Compound & Symmetry & System & Theory & Remark & Highest phonon wavenumber at q = 0 (without LO–TO splitting) [cm-1] \\
\hline
ordered Ti$_{0.5}$Hf$_{0.5}$Cr$_{2}$ & F-43m & - & r²SCAN & without LO-TO splitting & 377 \\
davemaoite (CaSiO$_{3}$) & Pm-3m & under biaxial strain of +4.5% in the (110) plane, other dimensions fixed & HSE06 & without LO-TO splitting & 664 \\